Computed values

compound  symmetry  case  theory  remark  result
NbHfCN(11-20) surface  P3m1  t_film = 7.8 Å  DFT (r2SCAN)  -  mean distance to the nearest neighbour 2.128 Å; distance between the film's outermost nuclei 6.286 Å; shortest distance between two atoms 1.979 Å
BiSnCs(10-10) surface  P63mc  t_film = 15.8 Å  DFT (r2SCAN)  -  mean distance to the nearest neighbour 3.295 Å; distance between the film's outermost nuclei 15.36 Å; shortest distance between two atoms 2.906 Å
Heusler SnNi2U(110) surface  -  t_film = 6.8 Å  DFT-PBEsol  -  mean distance to the nearest neighbour 2.626 Å; distance between the film's outermost nuclei 4.632 Å; shortest distance between two atoms 2.515 Å
BaIn4Bi2  P42/mnm  (001) surface, 8.0 Å film  DFT (r2SCAN)  -  mean distance to the nearest neighbour 3.209 Å; distance between the film's outermost nuclei 5.520 Å; shortest distance between two atoms 3.032 Å
Bi2Mn2Ba(100) surface  I4/mmm  t_film = 9.1 Å  DFT-PBEsol  not the ground state  mean distance to the nearest neighbour 2.880 Å; distance between the film's outermost nuclei 7.639 Å; shortest distance between two atoms 2.663 Å
BiCa2As(110) surface  P4/mmm  t_film = 12.5 Å  DFT (r2SCAN)  -  mean distance to the nearest neighbour 3.124 Å; distance between the film's outermost nuclei 10.58 Å; shortest distance between two atoms 3.035 Å
PdCo3Ti4(11-20) surface  R-3m  t_film = 4.2 Å  DFT-PBEsol  -  mean distance to the nearest neighbour 2.366 Å; distance between the film's outermost nuclei 2.212 Å; shortest distance between two atoms 2.300 Å
Cd2ZnSe3  Cmc21  (110) surface, 12.3 Å film  hybrid DFT (HSE06)  -  mean distance to the nearest neighbour 2.521 Å; distance between the film's outermost nuclei 11.63 Å; shortest distance between two atoms 2.358 Å
SnAg2BeS4(100) surface  I-42m  t_film = 10.5 Å  hybrid DFT (HSE06)  -  mean distance to the nearest neighbour 2.282 Å; distance between the film's outermost nuclei 10.19 Å; shortest distance between two atoms 2.135 Å
Al5PtIr4(110) surface  P4/mmm  t_film = 8.3 Å  DFT (r2SCAN)  -  mean distance to the nearest neighbour 2.561 Å; distance between the film's outermost nuclei 6.530 Å; shortest distance between two atoms 2.519 Å
Pd3S(100) surface  Cmcm  t_film = 3.7 Å  DFT (r2SCAN)  -  mean distance to the nearest neighbour 2.249 Å; distance between the film's outermost nuclei 2.704 Å; shortest distance between two atoms 2.241 Å
Ga2Si2O7(110) surface  C2/m  t_film = 9.7 Å  hybrid DFT (HSE06)  -  mean distance to the nearest neighbour 1.679 Å; distance between the film's outermost nuclei 8.952 Å; shortest distance between two atoms 1.588 Å
Al2In2P3As(11-20) surface  P3m1  t_film = 10.1 Å  hybrid DFT (HSE06)  -  mean distance to the nearest neighbour 2.423 Å; distance between the film's outermost nuclei 8.763 Å; shortest distance between two atoms 2.308 Å
CeYbSe3(110) surface  Cmcm  t_film = 7.6 Å  DFT-PBEsol  -  mean distance to the nearest neighbour 2.760 Å; distance between the film's outermost nuclei 6.436 Å; shortest distance between two atoms 2.728 Å
Y2FeCo3  P63/mmc  (10-10) surface, 13.2 Å film  DFT-PBEsol  -  mean distance to the nearest neighbour 2.536 Å; distance between the film's outermost nuclei 12.06 Å; shortest distance between two atoms 2.315 Å
WSTe  Pmma  sheet, 3 layers  HSE06+D3  -  mean distance to the nearest neighbour 2.491 Å; height between the outermost atoms 17.38 Å; mean spacing of the layers 6.838 Å
TaNb2C2  R-3m  (11-20) surface, 6.3 Å film  DFT (r2SCAN)  -  mean distance to the nearest neighbour 2.084 Å; distance between the film's outermost nuclei 4.664 Å; shortest distance between two atoms 2.005 Å
NbTaP2(010) surface  Pc  t_film = 14.1 Å  DFT (r2SCAN)  -  mean distance to the nearest neighbour 2.486 Å; distance between the film's outermost nuclei 13.20 Å; shortest distance between two atoms 2.362 Å
Zn3Pd2Ti(110) surface  P4mm  t_film = 4.5 Å  DFT (r2SCAN)  -  mean distance to the nearest neighbour 2.579 Å; distance between the film's outermost nuclei 2.718 Å; shortest distance between two atoms 2.526 Å
GaCoGe(100) surface  P4/nmm  t_film = 3.9 Å  DFT-PBEsol  -  mean distance to the nearest neighbour 2.367 Å; distance between the film's outermost nuclei 2.409 Å; shortest distance between two atoms 2.350 Å
AuPd6Fe2(001) surface  Fmmm  t_film = 11.7 Å  DFT (r2SCAN)  -  mean distance to the nearest neighbour 2.634 Å; distance between the film's outermost nuclei 9.989 Å; shortest distance between two atoms 2.612 Å
Ga2Ta4C  -  thin (100)-oriented layer, ~7 Å thick, indexed on the ordered crystal's axes, outermost Ta replaced by Zr  DFT-PBEsol  -  mean distance to the nearest neighbour 2.265 Å; height between the outermost atoms 5.896 Å; distance from a replaced site to the nearest atom of the rest of the film 2.175 Å
Ta3Te4(0001) surface  P63/m  t_film = 5.3 Å  DFT (r2SCAN)  -  mean distance to the nearest neighbour 2.725 Å; distance between the film's outermost nuclei 4.327 Å; shortest distance between two atoms 2.625 Å
AlNi4(001) surface  I4/m  t_film = 3.5 Å  DFT (r2SCAN)  -  mean distance to the nearest neighbour 2.386 Å; distance between the film's outermost nuclei 1.914 Å; shortest distance between two atoms 2.371 Å
Ga2Pd2PtRh(110) surface  Pmc21  t_film = 7.2 Å  DFT (r2SCAN)  -  mean distance to the nearest neighbour 2.470 Å; distance between the film's outermost nuclei 5.946 Å; shortest distance between two atoms 2.434 Å
BiSr2RbO5(100) surface  Immm  t_film = 4.2 Å  hybrid DFT (HSE06)  -  mean distance to the nearest neighbour 2.216 Å; distance between the film's outermost nuclei 3.054 Å; shortest distance between two atoms 2.030 Å
GaInF6(11-20) surface  R-3  t_film = 7.8 Å  DFT (r2SCAN)  -  mean distance to the nearest neighbour 1.874 Å; distance between the film's outermost nuclei 7.831 Å; shortest distance between two atoms 1.734 Å
ThLi2K2S4(010) surface  C2/m  t_film = 8.2 Å  hybrid DFT (HSE06)  -  mean distance to the nearest neighbour 2.546 Å; distance between the film's outermost nuclei 6.636 Å; shortest distance between two atoms 2.280 Å
HfSeTe  P-3m1  sheet, 1 layer  r2SCAN+D3(BJ)  -  mean distance to the nearest neighbour 2.738 Å; height between the outermost atoms 3.280 Å; lattice constant a 3.867 Å
B3NPAs(010) surface  Cm  t_film = 4.4 Å  DFT (r2SCAN)  -  mean distance to the nearest neighbour 1.667 Å; distance between the film's outermost nuclei 3.696 Å; shortest distance between two atoms 1.409 Å
Sc4C2SSe(11-20) surface  P-6m2  t_film = 6.9 Å  DFT (r2SCAN)  -  mean distance to the nearest neighbour 2.266 Å; distance between the film's outermost nuclei 6.139 Å; shortest distance between two atoms 2.114 Å
Zn6Au2Pd(100) surface  C2/m  t_film = 12.5 Å  DFT (r2SCAN)  -  mean distance to the nearest neighbour 2.621 Å; distance between the film's outermost nuclei 11.12 Å; shortest distance between two atoms 2.577 Å